compound, system, functional, remark, result
outward F diffusion at TaSi2(10-12) (Si-terminated), "1.0 F atoms/nm², from the lowest-energy site at a depth of 2.15–4.3 Å to the lowest-energy site within 2.15 Å below the surface", RPBE on rescaled rev-vdW-DF2 geometries, not checked against measurements; a host atom moved far off its site; the saddle leads to a state with a displaced host atom, ZPE-uncorrected overall barrier 0.66 eV
fluorinated monoclinic HfO2(-111) surface at a F coverage of 18.3 nm⁻², "ligand transfer F* + Si(CH3)4 → CH3* + SiF(CH3)3, which hands CH3 to a top Hf atom (originally bonded to 5 F and 3 O), surface area of 1.31 nm² per cell", rev-vdW-DF2//r2SCAN+rVV10, "r2SCAN+rVV10 missed its lab check on barriers; a higher saddle may lie on the way; other bonds change too; the product has a lower form; the starting site has a lower form; the surface is metastable, as it has a lower form", "overall activation energy with desorption included, taken as the largest climb from any state to a later one 1.78 eV"
otherwise clean In0.25Ga0.75N(10-10), "reaction Mg(C5H5)2(g) + NH2* → NH(MgC5H5)* + C5H6(g) (exchange with a surface group; the two bonds swap partners) at a surface Ga atom, a neighbouring N bears H, 1.39 nm² cell", rev-vdW-DF2//r2SCAN+rVV10, not checked against measurements; a higher saddle may lie on the way; a lower path may exist; one random arrangement of the alloy; the saddle covers only a later part of the step, "overall reaction barrier, maximum energy rise from any state to a subsequent state, including product desorption 2.00 eV"
amorphous SiO2 with 4.1 OH per nm², "reaction O-H* + SiH3(NiPr2) → O-SiH2(NiPr2)* + H2 (first ligand exchange), 1.45 nm² cell", r2SCAN+rVV10, this method missed its lab check on barriers; includes a rearrangement after desorption; one patch of a glass that a learned potential made, effective barrier with desorption included (largest climb from any state to a later one along the reaction path) 1.45 eV